Simulation summary

crystal, space group, method, result
Cs2F12Mn3Pu, C2/m, r2SCAN+U, nearest neighbours (Mn–F) 2.01 Å; nearest neighbours (Pu–F) 2.26 Å; nearest neighbours (Cs–F) 3.12 Å
NbV3W, C2/m, r²SCAN, nearest neighbours (V–V) 2.60 Å; nearest neighbours (V–W) 2.62 Å; nearest neighbours (Nb–V) 2.66 Å
CoRuTaZn, F-43m, r²SCAN, nearest neighbours (Co–Zn) 2.60 Å; nearest neighbours (Ta–Co) 2.60 Å; nearest neighbours (Ta–Ru) 2.60 Å
TiMo5Al2, P-4m2, r²SCAN, nearest neighbours (Ti–Mo) 2.47 Å; nearest neighbours (Mo–Mo) 2.49 Å; nearest neighbours (Mo–Al) 2.76 Å
Ti5PdZn4, Pmmm, r²SCAN, nearest neighbours (Ti–Zn) 2.78 Å; nearest neighbours (Ti–Pd) 2.79 Å
Hf2Te3, P-1, r2SCAN+rVV10, nearest neighbours (Hf–Te) 2.79 Å
C17H20N2, P21, r2SCAN+rVV10, nearest neighbours (C–H) 1.08 Å; nearest neighbours (C–N) 1.28 Å; nearest neighbours (C–C) 1.38 Å
Cl5CsSnZn, C2/c, r2SCAN+rVV10, nearest neighbours (Zn–Cl) 2.27 Å; nearest neighbours (Sn–Cl) 2.70 Å; nearest neighbours (Cs–Cl) 3.31 Å
Br3Cs2Rb, P-3m1, r2SCAN+rVV10, nearest neighbours (Rb–Br) 3.45 Å; nearest neighbours (Cs–Br) 3.60 Å
AlPtRuSc, F-43m, r²SCAN, nearest neighbours (Ru–Al) 2.70 Å; nearest neighbours (Sc–Pt) 2.70 Å; nearest neighbours (Sc–Ru) 2.70 Å
AlPd8Sn2, Immm, r²SCAN, nearest neighbours (Pd–Sn) 2.65 Å; nearest neighbours (Pd–Al) 2.67 Å
Ca2Cu7Ga3, P2/m, r²SCAN, nearest neighbours (Cu–Ga) 2.49 Å; nearest neighbours (Cu–Cu) 2.51 Å; nearest neighbours (Ca–Cu) 2.93 Å
B3CdO6Rb, C2/c, r²SCAN, nearest neighbours (B–O) 1.32 Å; nearest neighbours (Cd–O) 2.17 Å; nearest neighbours (Rb–O) 2.89 Å
Hf2GaAl6, C2/m, r²SCAN, nearest neighbours (Al–Al) 2.65 Å; nearest neighbours (Hf–Ga) 2.73 Å
SrCaBi, P4/nmm, r2SCAN+rVV10, nearest neighbours (Ca–Bi) 3.37 Å; nearest neighbours (Sr–Bi) 3.47 Å
GaGeTi2, P2_1/m, r²SCAN, nearest neighbours (Ga–Ge) 2.54 Å; nearest neighbours (Ti–Ga) 2.59 Å; nearest neighbours (Ti–Ge) 2.61 Å
CaHfIr2Zr, I-4m2, r²SCAN, nearest neighbours (Ir–Ir) 2.57 Å; nearest neighbours (Hf–Ir) 2.68 Å; nearest neighbours (Zr–Ir) 2.68 Å; nearest neighbours (Ca–Ir) 3.42 Å
PtS4Y6, Cmcm, r²SCAN, nearest neighbours (Y–S) 2.73 Å; nearest neighbours (Y–Pt) 2.84 Å
strontium phosphate (Sr3(PO4)2), P2_1/c, r²SCAN, nearest neighbours (P–O) 1.53 Å; nearest neighbours (Sr–O) 2.42 Å
Cr3Rh7, C2/m, r²SCAN, nearest neighbours (Cr–Rh) 2.63 Å
Li2NaSb, Fm-3m, r²SCAN, nearest neighbours (Li–Sb) 2.95 Å; nearest neighbours (Na–Li) 2.95 Å
ClI8Pa2, C2/m, r2SCAN+rVV10, nearest neighbours (Pa–Cl) 2.69 Å; nearest neighbours (Pa–I) 2.88 Å
C4H8N2O2S, P-1, r2SCAN+rVV10, nearest neighbours (H–N) 1.02 Å; nearest neighbours (C–H) 1.07 Å; nearest neighbours (O–N) 1.25 Å; nearest neighbours (C–N) 1.33 Å; nearest neighbours (C–S) 1.74 Å
Br5CK2OOs, Pnma, r2SCAN+rVV10, nearest neighbours (C–O) 1.15 Å; nearest neighbours (Os–C) 1.82 Å; nearest neighbours (Os–Br) 2.50 Å; nearest neighbours (K–Br) 3.42 Å
AuPt2V, P4/mmm, r²SCAN, nearest neighbours (V–Pt) 2.65 Å; nearest neighbours (Au–Au) 2.78 Å
Ba2Ti2O5, P4/mmm, r2SCAN+U, nearest neighbours (Ti–O) 1.97 Å; nearest neighbours (Ba–O) 2.81 Å
Fr2MoBr6, Fm-3m, r2SCAN+U+rVV10, nearest neighbours (Mo–Br) 2.56 Å; nearest neighbours (Fr–Br) 3.82 Å
Cs2KO5Pu, Immm, r²SCAN, nearest neighbours (Pu–O) 1.93 Å; nearest neighbours (Cs–O) 3.02 Å; nearest neighbours (K–O) 3.12 Å
C3H6P2O3, Pmn2_1, r2SCAN+rVV10, nearest neighbours (C–H) 1.09 Å; nearest neighbours (C–O) 1.45 Å; nearest neighbours (P–O) 1.63 Å; nearest neighbours (C–P) 1.85 Å
CrO3V, P1, r2SCAN+U, nearest neighbours (V–O) 1.94 Å; nearest neighbours (Cr–O) 1.96 Å
AsBi3Ca6, P2_1/c, r2SCAN+rVV10, nearest neighbours (Ca–As) 2.86 Å; nearest neighbours (Ca–Bi) 3.08 Å
Al4CaIr2, Pnma, r²SCAN, nearest neighbours (Ir–Al) 2.49 Å; nearest neighbours (Ca–Al) 3.00 Å